DFT results

At the PBE0-D3(BJ)//ωB97X-D3(BJ) level, the homogeneous gas-phase silylation step SiF₄ + SiH₂Cl₂ → SiHCl₂SiF₃ + HF (remark: not checked against measurements) shows a molar reaction enthalpy Δ_rH at T = 298 K of 150.2 kJ/mol.
According to PBE0-D3(BJ)//ωB97X-D3(BJ), the gas-phase abstraction Al(CH3CH(CH3)O)(CH3)2 + O → Al(CH3CH(CH3)O)(CH2)(CH3) + OH has a molar reaction enthalpy Δ_rH at T = 298 K of -20.0 kJ/mol.
According to PBE0-D3(BJ)//ωB97X-D3(BJ), the gas-phase reaction of CuI with (CH₃)₃CNH₂ giving Cu((CH₃)₃CNH) and HI (remark: the same calculation in ωB97M-V missed its lab check on transition metals' reaction enthalpies) has a molar reaction enthalpy Δ_rH at T = 298 K of 181.3 kJ/mol.
At the PW6B95-D3(BJ)//ωB97X-D3(BJ) level, the gas-phase proton-transfer reaction HfCl₃I + HI → HfCl₂I₂ + HCl (remark: the same calculation in ωB97M-V missed its lab check on transition metals' reaction enthalpies) shows a molar reaction enthalpy Δ_rH at T = 298 K of 13.9 kJ/mol.